Simulation summary

| crystal | space group | case | method | remark | result |
|---|---|---|---|---|---|
| Nb2W2S7Te | P1 | - | MVS | - | electronic density of states near the Fermi level (within about 0.4 eV) 0.443 states/eV per atom |
| Mg<sub>2</sub>GaGe | P2<sub>1</sub>/m | (010) surface plane, 6.0 Å thick | r2SCAN+SOC | - | electronic density of states near the Fermi level (within about 0.2 eV) 0.295 states/eV per atom |
| PdNiSb | F-43m | Si substituting for Sb, 1 in 8 | optB86b-vdW | doubtful: it includes the strain energy of another functional's geometry | substitutional energy 0.41 eV |
| La<sub>3</sub>Ga<sub>4</sub>Cl | I4/mcm | Ge substituting for Ga, 1-in-16 replacement | HSE06 | - | substitutional energy -0.10 eV |
| Sc<sub>4</sub>InS<sub>2</sub> | P2<sub>1</sub>/m | Se substituting for S, 1-in-8 replacement | LDA | doubtful: it includes the strain energy of another functional's geometry | substitutional energy 1.31 eV |
| ZrAu | P4/nmm | (101) surface plane, 12.2 Å thick | PBEsol | - | vacuum work function 4.56 eV |
| Sr<sub>2</sub>V<sub>2</sub>O<sub>7</sub> | - | thin film exposing the (110) face, ~12 Å thick, indexed on the ordered crystal's axes, outermost O replaced by Se | HISS | - | ionization potential 7.30 eV |
| SrRuFeO6 | P312 | Os substituting for Fe, 1 in 6 | PBEsol | doubtful: a reported test of magnetic order or of stability may not show what is said of it | M<sub>tot</sub> per cell 0.191 μB |
| MnFe<sub>2</sub>Co<sub>4</sub>Pd<sub>2</sub> | P3m1 | - | MS-PBEl | - | electronic density of states near the Fermi level (within about 0.4 eV) 0.770 states/eV per atom; spin polarization around the Fermi energy -53.27 %; maximum local spin moment 3.447 μB |
| BeHgZnTe3 | Imm2 | - | sX-LDA | - | theoretical E<sub>g</sub> 1.42 eV |
| CoAuSn<sub>4</sub> | R-3m | - | N12 | - | theoretical E<sub>g</sub> 0.00 eV |
| CdZn<sub>5</sub>S<sub>2</sub>Se<sub>4</sub> | P1 | Ag substituting for Zn (site 5 of 5), 1-in-10 replacement | PBEsol | doubtful | M<sub>tot</sub> per cell 0.050 μB; maximum local spin moment 0.009 μB |
| ordered In<sub>0.5</sub>Al<sub>0.5</sub>P<sub>0.25</sub>Sb<sub>0.25</sub>As<sub>0.5</sub> | Cmm2 | - | rSCAN | - | E<sub>f</sub> -0.42 eV/atom |
| In<sub>3</sub>NAsSb | Cm | neutral In vacancy defect (site 1 of 3), 36-atom cell, chemical potentials of the pure elements | HSE06 | doubtful: it includes the strain energy of another functional's geometry | defect formation energy 1.62 eV |
| ordered Mg<sub>0.5</sub>Cd<sub>0.5</sub>S<sub>0.75</sub>Te<sub>0.25</sub> | P3m1 | (11-20) surface plane, 8.4 Å thick | r2SCAN+D3(BJ) | - | surface energy 0.48 J/m^2 |
| PdNiSn | P2<sub>1</sub>/m | - | HSE06 | doubtful: it includes the strain energy of another functional's geometry | E<sub>f</sub> -0.45 eV/atom |